Simulation summary

* K4ZnP2 in R-3m: DD-RSH-CAM calculated smallest direct gap 2.315 eV
* 2H-S$_{2}$Sn, -1% uniaxial strain along [1-100]: HSE06+D3(BJ) calculated smallest direct gap 2.773 eV; vs measured: unstrained S2Sn (CdI2 type, P-3m1): smallest direct gap 2.88 eV (single crystal, forbidden direct transitions, optical absorption)
* barium lanthanum bismuth oxide (Ba$_{2}$LaBiO$_{6}$) in C2/m, -3% uniaxial strain along [010]: hybrid DFT (HSE06) calculated smallest direct gap 3.924 eV, energy relative to the unstrained cell 6.682 meV/atom, uniaxial stress, positive in tension -4.237 GPa; vs measured: unstrained Ba2LaBiO6 (monoclinic double perovskite, C2/m): optical gap 1.77 eV (powder, diffuse reflectance)
* AlC$_{2}$O$_{6}$Rb in R$\bar{3}$: DFT (PBEsol) calculated smallest direct gap 4.905 eV
* strontium tin selenide (SrSnSe$_{2}$) in Cm: hybrid DFT (HSE06) calculated smallest direct gap 0.816 eV, hole mass (harmonic mean over directions) 0.154 m_e
* monoclinic NiP$_{2}$ in C2/c: SCAN calculated smallest direct gap 0.546 eV; vs measured: band gap 0.5 eV (monoclinic, polycrystal, thermal gap, extrapolated to 0 K, resistivity versus temperature)
* AsBrSe in R3m: HSE06+D3(BJ) calculated smallest direct gap 1.673 eV, hole mass (harmonic mean over directions) 0.608 m_e
* Cu2CdSnSSe3 in Cm: DFT (r2SCAN) (remark: doubtful: the gap is so narrow that the bands may be crossed or inverted) calculated smallest direct gap 0.070 eV
* AlBN$_{2}$ in Cm, +1.5% biaxial strain in the (001) plane: DSH calculated smallest direct gap 5.498 eV
* Cd$_{3}$GaIn$_{2}$P$_{3}$Se$_{3}$ in Cm, +0.8% biaxial strain in the (010) plane: hybrid DFT (HSE06) calculated smallest direct gap 1.317 eV, energy relative to the unstrained cell 1.218 meV/atom, mean in-plane stress, positive in tension 0.928 GPa
* BrCsO$_{4}$ in F$\bar{4}$3m: hybrid DFT (HSE06) calculated smallest direct gap 5.722 eV
* barium lanthanum niobium oxide (Ba$_{2}$LaNbO$_{6}$) in R$\bar{3}$, -1.6% biaxial strain in the (0001) plane: r2SCAN+rVV10 calculated smallest direct gap 3.748 eV
* ordered Sn$_{0.5}$Ge$_{0.5}$O$_{2}$ in I$\bar{4}$m2, -0.8% biaxial strain in the (001) plane: evGW@r2SCAN calculated smallest direct gap 4.828 eV
* NaIF6 in R-3: DD-RSH-CAM calculated smallest direct gap 7.434 eV
* gallium aluminum arsenide (Ga$_{2}$AlAs$_{3}$) in P3m1, +2.4% biaxial strain in the (0001) plane: DD-PBE0 calculated smallest direct gap 0.841 eV
* magnesium oxide (MgO), +1.6% uniaxial strain along [110], other dimensions held: QSGW calculated smallest direct gap 8.738 eV; vs measured: unstrained MgO (rock-salt, Fm-3m): band gap 7.8 eV (approximate)